H₂TeO₃ (P1) by r²SCAN+D3(BJ) -> crystal density 4.578 g/cm3, average distance from each atom to its closest neighbor 1.245 angstrom, unit-cell edge length a 4.410 angstrom, length of lattice vector b 5.152 angstrom, c-axis length 5.899 angstrom, mean distance between the tellurium site and the 3 closest atoms 1.905 angstrom [lab value: H2TeO3 (phase not stated): density = 3 g/cm³ (298 K)]
GaSe, sheet by DFT (PBE) -> lowest Γ-point phonon frequency excluding acoustic modes (imaginary reported as negative) 55.67 cm-1
AlVO₄ (aluminum vanadate) (Cmmm) by DFT (PBE) (remark: doubtful: the gap is so narrow that the bands may be inverted) -> hole eff. mass (directional harmonic avg.) 1.822 m_0
K₂PdC₂ (P3̄m1) by DFT (PBEsol) -> average volume per atom 23.2 Å³ per atom